Simulation summary

At the r2SCAN+rVV10//rev-vdW-DF2 level, ScCl3 adsorbed on the Al/Sc-terminated (111) surface of Al3Sc precovered with Al at 16.4 nm⁻² (surface cell area 1.16 nm²) (remark: the same calculation in rev-vdW-DF2 missed its lab check on clean surfaces; the surface itself rearranges) shows an adsorption energy (negative values indicate binding) of -2.67 eV and a shift in adsorption energy vs. the clean surface (positive if weaker) of 0.45 eV.
At the vdW-DF2 level, GeH4(ads) on TiN(111) with NH termination, one NH on every next nitrogen lattice site (molecular adsorption, coverage 1.08 nm⁻²) (remark: not checked against measurements; an idealized termination) shows an E_ads (negative for stable adsorption) of -0.22 eV.
According to HSE06-D3//r2SCAN+rVV10, Hf(OiPr)4 adsorbed on amorphous Al2O3 with 7.2 OH per nm² (coverage 0.45 per nm², intact) (remark: not checked against measurements; one small patch, and a learned potential made the glass; counts from the monomer, though the vapour can be largely dimers; the surface is metastable, as it has a lower form) has an E_ads (negative for stable adsorption) of -2.65 eV.
According to optB88-vdW//rev-vdW-DF2, CO on Si-terminated tetragonal MoSi2(112) at an initial Si adatom coverage of 15.7 × 10¹⁴ cm⁻² (surface cell area 1.65 nm²) (remark: the same calculation in rev-vdW-DF2 missed its lab check on clean surfaces; the surface itself rearranges; the layer rearranges into a lower form than its reference; the search may have missed a lower arrangement of the layer; the layer is metastable) has an adsorption energy (negative values indicate binding) of -1.45 eV.
At the RPBE-D3//r2SCAN+rVV10 level, acetic acid adsorbed on bare monoclinic WO3(001) (molecular adsorption, coverage 0.92 nm⁻²) shows an E_ads (negative for stable adsorption) of -0.89 eV.
According to HSE06-D3//r2SCAN+rVV10, MeOH adsorbed on Si(111), with one H on each top Si atom (molecular adsorption, coverage 0.87 nm⁻²) (remark: not checked against measurements) has an E_ads (negative for stable adsorption) of -0.20 eV.
According to rev-vdW-DF2, adsorbed Co(CO)3(NO) on the distorted bare c-TaN(100) surface (molecular adsorption, coverage 0.65 nm⁻²) (remark: the same calculation in r2SCAN+rVV10 missed its lab check; distant slab atoms move, so it may depend on the cell's size; the thin slab distorts; the surface is metastable, as it has a lower form) has an E_ads (negative for stable adsorption) of -3.65 eV.
According to HSE06-D3//r2SCAN+rVV10, AlEt3 adsorbed on bare β-Ga2O3(010) (molecular adsorption, coverage 0.73 nm⁻²) (remark: not checked against measurements; partly dissociated, with a bond stretched by over 18%; counts from the monomer, though the vapour can be largely dimers; the surface is metastable, as it has a lower form; at best metastable, as a reacted form is lower in r2SCAN+rVV10) has an E_ads (negative for stable adsorption) of -3.34 eV.
According to RPA+rSE@PBEsol//r2SCAN+rVV10, SiCl4 on α-cristobalite SiO2 (101) with 4.9 CH3 groups bonded to Si per square nanometre (molecular adsorption, coverage 0.61 nm⁻²) (remark: not checked against measurements) has an E_ads (negative for stable adsorption) of -0.29 eV.
At the r2SCAN+rVV10//rev-vdW-DF2 level, AlH(CH3)2 adsorbed on Al-terminated θ-CuAl2(001) precovered with 2.2 acac per nm² (1.83 nm² cell, acac: acetylacetonate) (remark: the same calculation in rev-vdW-DF2 missed its lab check on clean surfaces; the surface itself rearranges; the layer rearranges into a lower form than its reference) shows an adsorption energy (negative values indicate binding) of -1.65 eV.
According to optB88-vdW//rev-vdW-DF2, cyclo[C(CH(CH3)2)CH2CH2C(CH3)CHCH] adsorbed on Ru(10-11) (remark: the same calculation in rev-vdW-DF2 missed its lab check; some starts fell apart, so it may be short-lived) has an adsorption energy (negative values indicate binding) of -2.78 eV and a ΔE_form (ref. CH4(g) and H2(g)) of 5.85 eV.
According to vdW-DF2, O3 on clean Pt(111) (molecular adsorption, coverage 0.94 nm⁻²) (remark: the same calculation in r2SCAN+rVV10 missed its lab check; at best metastable, as a reacted form is lower in r2SCAN+rVV10) has an E_ads (negative for stable adsorption) of -1.82 eV.
At the rev-vdW-DF2//r2SCAN+rVV10 level, Ti(NMe2)4 adsorbed on amorphous InGaZnO4 with 6.9 OH per nm² (molecular adsorption, coverage 0.86 nm⁻²) (remark: not checked against measurements; one small patch, and a learned potential made the glass; the surface is metastable, as it has a lower form) shows an E_ads (negative for stable adsorption) of -1.88 eV.
According to r2SCAN+rVV10//rev-vdW-DF2, SiHBr3 on Si-terminated tetragonal WSi2(112) (remark: the same calculation in rev-vdW-DF2 missed its lab check) has an adsorption energy (negative values indicate binding) of -0.52 eV and a formation energy w.r.t. HBr(g) + SiH4(g) + H2(g) of -2.93 eV.
At the r2SCAN+rVV10 level, acetone adsorbed on Co(0001), with a full layer of H in fcc hollows (coverage 1.19 per nm², intact) (remark: not checked against measurements; at best metastable, as a reacted form is lower in r2SCAN+rVV10) shows an E_ads (negative for stable adsorption) of -0.39 eV.
At the r2SCAN+rVV10//rev-vdW-DF2 level, SiCl2F2 adsorption on Ru/Si-terminated CsCl-type RuSi(110) (remark: the same calculation in rev-vdW-DF2 missed its lab check) shows an adsorption energy (negative values indicate binding) of -0.42 eV and a formation energy ΔEf with respect to gaseous HF, SiH4, HCl and H2 of -4.84 eV.
At the HSE06-D3//r2SCAN+rVV10 level, adsorption system of PH3 on hydroxylated HfO2(-111) (monoclinic phase), 2.3 terminal and 2.3 bridging OH nm^-2 (molecular adsorption, coverage 0.76 nm⁻²) (remark: not checked against measurements) shows an E_ads (negative for stable adsorption) of -0.87 eV.
According to rev-vdW-DF2, SiF2 adsorbed on the clean RuAl(110) surface (molecular adsorption, coverage 1.00 nm⁻²) (remark: the same calculation in r2SCAN+rVV10 missed its lab check) has an E_ads (negative for stable adsorption) of -2.97 eV.
At the RPBE-D3//r2SCAN+rVV10 level, Ta(NtBu)(NEt2)3 adsorbed on bare anatase TiO2(101) (molecular adsorption, coverage 0.52 nm⁻²) (remark: not checked against measurements) shows an E_ads (negative for stable adsorption) of -1.59 eV.
According to HSE06-D3//r2SCAN+rVV10, W(NtBu)2(NMe2)2 adsorbed on Si0.5Ge0.5(100)-(2×1), with one H on each dimer atom (molecular adsorption, coverage 0.41 nm⁻²) (remark: not checked against measurements; one random arrangement of the alloy) has an E_ads (negative for stable adsorption) of -0.91 eV.
At the rev-vdW-DF2//r2SCAN+rVV10 level, BF3 adsorbed on the clean MgO(100) surface (molecular adsorption, coverage 0.71 nm⁻²) (remark: not checked against measurements) shows an E_ads (negative for stable adsorption) of -1.95 eV.
At the RPBE//rev-vdW-DF2 level, MoOCl3 on Cl/Mo(110) at an Cl precoverage of 5.3 atoms/nm² (surface cell area 1.12 nm²) (remark: the same calculation in rev-vdW-DF2 missed its lab check on clean surfaces; the layer rearranges into a higher form than its reference, and a lower one may exist; it may split as it lands) shows an adsorption energy (negative values indicate binding) of -1.33 eV.
According to RPBE, N2 adsorbed on bare Ir(111) (coverage 0.98 per nm², intact) (remark: the same calculation in r2SCAN+rVV10 missed its lab check) has an E_ads (negative for stable adsorption) of -0.14 eV.
According to optB88-vdW//rev-vdW-DF2, SiF2I2* on Si-terminated TiSi2(021) (C49 phase, cell with a < c < b) (remark: the same calculation in rev-vdW-DF2 missed its lab check) has an adsorption energy (negative values indicate binding) of -0.55 eV and a formation energy ΔEf with respect to gaseous HF, SiH4, HI and H2 of -4.45 eV.
At the RPBE//rev-vdW-DF2 level, CHCCHCO/Rh(111) (remark: the same calculation in rev-vdW-DF2 missed its lab check) shows an adsorption energy (negative values indicate binding) of -2.60 eV and a formation energy w.r.t. CH4(g) + H2O(g) + H2(g) of 6.21 eV.
According to RPA@PBEsol//r2SCAN+rVV10, atomic F adsorbed on bare W(110) (coverage 0.88 per nm²) (remark: not checked against measurements) has an E_ads (negative for stable adsorption) of -4.23 eV.
According to ωB97M-V//r2SCAN+rVV10, WF6 adsorbed on 4H-SiC(0001), with one H on each top Si atom (coverage 1.02 per nm², intact) (remark: not checked against measurements) has an E_ads (negative for stable adsorption) of -0.24 eV.
According to vdW-DF2, PH3 on clean Cu(100) (molecular adsorption, coverage 0.99 nm⁻²) (remark: the same calculation in r2SCAN+rVV10 missed its lab check) has an E_ads (negative for stable adsorption) of -0.53 eV.
According to ωB97M-V//r2SCAN+rVV10, HF adsorbed on a freestanding MoS2 monolayer with one S vacancy per 16 top-layer S sites (molecular adsorption, coverage 0.72 nm⁻²) (remark: not checked against measurements) has an E_ads (negative for stable adsorption) of -0.25 eV.
According to r2SCAN+rVV10, CO on fluorinated wurtzite ZnO(10-10) with 11.9 F/nm² (molecular adsorption, coverage 0.75 nm⁻²) (remark: not checked against measurements; the surface is metastable, as it has a lower form; a bond of the surface opens) has an E_ads (negative for stable adsorption) of -0.43 eV.
According to rev-vdW-DF2, Al(C2H5)2(acac) adsorbed on Al/Ni-terminated NiAl(110) (acac: acetylacetonate) (remark: this method missed its lab check) has an adsorption energy (negative values indicate binding) of -1.07 eV and an E_form using solid Al and CH4, H2O and H2 gases as references of 5.17 eV.